DFT results

crystal; case; functional; remark; quadrupole coupling C_Q of ¹⁷O [MHz]
underdense amorphous InGaZnO₄ of density 5.53 g/cm³; "O atom (bonded to 2 Ga and 2 Zn; 3.79 Å from the defect) at an O vacancy holding one H (charge +1; as H on metal; the missing O was bonded to 1 In and 2 Zn; nearest metals Zn at 1.5 Å, Zn at 1.6 Å, In at 2.5 Å, Ga at 2.9 Å and Zn at 3.4 Å)"; LAK on r2SCAN geometries; "such values missed their lab check; a learned potential made the glass"; -2.27